When an O atom (bonded to 2 In and 1 Zn; 3.13 Å from the defect) at an O vacancy (charge +2; the missing O was bonded to 2 In and 1 Ga; nearest metals In at 1.9 Å, In at 2.5 Å, Ga at 2.7 Å, Ga at 3.4 Å and In at 3.8 Å) in low-density non-crystalline InGaZnO4 (mass density 4.75 g/cm³) is calculated with r2SCAN (remark: such values missed their lab check; a learned potential made the glass; the sign means little, as η is near 1), the quadrupole coupling C_Q of ¹⁷O is 4.93 MHz and the field-gradient asymmetry η is 0.90.